DFT-HSE06 predicts that 4H-SiC (4H polytype, quasi-cubic (k) C site) has an on-site force constant of C along the softest direction of 26.1 eV/Å², an on-site IFC of C (intermediate axis) of 26.1 eV/Å² and a maximum principal value of the onsite force-constant tensor Φii of the carbon atom of 26.2 eV/Å².
DFT-PBEsol gives C on the O site in β-Ga2O3 in C2/m (threefold (two tetrahedral Ga neighbors) O site, neutral, C relaxed off the site) an on-site force constant of C along the softest direction of 17.1 eV/Å², an on-site IFC of C (intermediate axis) of 23.7 eV/Å² and a maximum principal value of the onsite force-constant tensor Φii of the carbon atom of 25.6 eV/Å².
DFT-PBEsol gives C on the Mg site in periclase (MgO) (charge -2, 2 unpaired electrons, C relaxed off the site, like an interstitial beside a vacancy) an on-site force constant of C along the softest direction of 6.9 eV/Å², an on-site IFC of C (intermediate axis) of 9.0 eV/Å² and a maximum principal value of the onsite force-constant tensor Φii of the carbon atom of 37.4 eV/Å².
DFT-HSE06 predicts that C on the N site in wurtzite AlN in P63mc (charge -1) has an on-site force constant of C along the softest direction of 23.9 eV/Å², an on-site IFC of C (intermediate axis) of 27.1 eV/Å² and a maximum principal value of the onsite force-constant tensor Φii of the carbon atom of 27.1 eV/Å².